We ran DD-PBE0 on HSE06 geometries on La on Zr's site next to Y on Zr's site in monoclinic ZrO2 in P21/c (charge -1, spin 1/2, about C1 symmetry, nucleus: Zr with 7 O at 2.05 to 2.25 Å, 3.07 Å from the atom with the most spin) (remark: this charge is never the stable one; the isotropic part lacks core polarization) and found that its axial hyperfine parameter b of ⁹¹Zr (defined by A∥ = a + 2b) is 0.19 MHz.